Simulation summary

r2SCAN predicts that Ti4As2O11 in C2/c has a modulus of rigidity (G) of 55 GPa and a Young's modulus of 140 GPa.
r2SCAN predicts that cubic AgS2 in Pa-3 has an atomic volume of 19.8 A^3/atom.
r2SCAN gives a neutral Se vacancy in Sr2SnSe4 in Ama2 a change in total supercell magnetisation on introducing a vacancy of 0.00 μ_B.
an optimally tuned hybrid (PBE-based, with a spin-orbit correction) predicts that monoclinic BiCsO2 in C2/c has a calculated difference between the minimum direct gap and the fundamental gap with the optimally tuned hybrid functional of 0.01 eV.
r²SCAN+rVV10 predicts that the (001) face of monoclinic W7RuS16 in Cm has a surface energy σ of 0.19 J/m2.
r²SCAN+rVV10 gives the (20-1) face of monoclinic Ga2InTe3 in C2/m an electron affinity (semilocal DFT) of 3.81 eV and an ionization potential (semilocal DFT) of 5.08 eV.
r2SCAN gives the (001) surface of ScTaC in Pmmn a workfunction of 2.79 eV.
r2SCAN gives the (211) face of tetragonal GaPtZr4 in I422 (remark: on the ZrPt side of (211), next to Zr) a r2SCAN energy of H2S fragments coadsorbed on neighboring sites of -3.63 eV.
r2SCAN gives a neutral V_Sc center in cubic Pt7Sc in Fm-3m a change in total supercell magnetisation on introducing a vacancy of 0.00 μ_B.
r²SCAN+rVV10 gives the (10-1) face of triclinic In31PdTe16Se32 in P1 a surface energy σ of 0.43 J/m2.
r²SCAN, with the LDA for the positron gives Y6Pd2Zn in Immm a positron lifetime in the defect-free lattice of 194 ps.
r2SCAN gives orthorhombic IrPt31S32 in Immm a max. atomic moment of 0.47 μ_B, a Js of 0.00 T and a min(E_non-FM) − EFM of -5 meV per magnetic atom.
r2SCAN predicts that orthorhombic PtZr3C in Cmcm has an E_form of -0.95 eV/atom.
r2SCAN predicts that hexagonal Cu9Mn3Ce2P7 in P-6 (remark: the magnetic order is undecided) has a magnetic moment of 0.00 Bohr magnetons per atom.
r2SCAN predicts that cubic Sn6Cu23 in Fm-3m has a modulus of rigidity (G) of 31 GPa and a Young's modulus of 85 GPa.
r2SCAN gives the (10-14) face of rhombohedral ThLaN2 in R-3m a DFT-r2SCAN adsorption energy of atomic oxygen of -1.583 eV.
r2SCAN predicts that a neutral V_Y center in monoclinic PtY2Ge in P2_1/m (μ_Y at the Y-rich limit) has a formation energy of 4.12 eV.
r2SCAN gives the (201) face of tetragonal MoTi2Ge2 in P4/mbm a workfunction of 4.52 eV.
r²SCAN+rVV10 gives the (210) face of cubic TlHo3C in Pm-3m a workfunction of 3.12 eV.
BEEF-vdW, on RPBE's structures predicts that the (0001) face of ruthenium has a BEEF-vdW hydrogen adsorption energy E_ads of -0.43 eV, a BEEF-vdW sulfur adsorption energy E_ads of -2.45 eV and a difference in adsorption energies ΔE_ads(H) − ΔE_ads(S) at the BEEF-vdW level of 2.02 eV.
r2SCAN predicts that the (20-1) face of monoclinic Al13Rh4 in C2/m has a surface energy σ of 1.37 J/m2.
the study of a defect (r²SCAN, along one configuration coordinate) gives a Zn_In center in cubic In4GeS4 in Pa-3 a defect emission linewidth (FWHM) at T = 300 K of 0.45 eV and a total Huang-Rhys (HR) factor of the defect centre of 34.5.
r2SCAN gives tetragonal Hf4YN5 in I4/m a magnetic moment of 0.00 Bohr magnetons per atom.
r2SCAN gives Ti5MnCo6 in Immm a bulk modulus K of 163 GPa.